DFT results

monoclinic BiSb7Te12 (space group C2/m) / HSE06 / calculated energy band gap of an isolated layer: 1.12 eV